amorphous InGaZnO4 with a low mass density of 4.75 g cm⁻³, O atom (bonded to 1 In, 2 Ga and 1 Zn; 2.88 Å from the defect) at an O vacancy holding one H (charge +1; as H on metal; the missing O was bonded to 2 Ga and 1 Zn; nearest metals Zn at 2.0 Å, Ga at 2.5 Å, Ga at 3.3 Å, In at 3.6 Å and In at 3.7 Å) by DFT-r2SCAN (remark: not checked against measurements; a learned potential made the glass; includes a lasting rearrangement of the glass; without the cell's charged background, about 0.2 eV higher per unit of positive charge; with the core hole its sign may differ) => O 1s binding energy shift in the initial-state approximation, relative to the O mean in the pristine film 0.32 eV, defect-induced initial-state shift in the O 1s binding energy of the same atom -0.33 eV